I dissociation step SiI2N(C(CH3)(NCH(CH3)2))(CH(CH3)2)(ad) → SiIN(C(CH3)(NCH(CH3)2))(CH(CH3)2)(ad) + I(ad) on the Co/Si-terminated CoSi2(110) slab | rev-vdW-DF2 (remark: the saddle has no imaginary mode on a rigid slab) | Si–I distance in the transition state, breaking bond 3.50 Å | Q_ads^TS (Bader, net) -0.47 e | ZPE correction to the forward barrier -0.04 eV
reaction SiH2I2* → SiH2I* + I* on Si-terminated MnP-type RhSi(011) (axes b < a < c) precovered with 4.4 PF3 per nm², periodic surface cell of 1.58 square nanometres | rev-vdW-DF2 | Si–I distance in the transition state, breaking bond 2.65 Å | modulus of the imaginary harmonic frequency of the transition structure on a rigid slab 86 cm^-1 | Q_ads^TS (Bader, net) 0.12 e | ZPE correction to the forward barrier -0.02 eV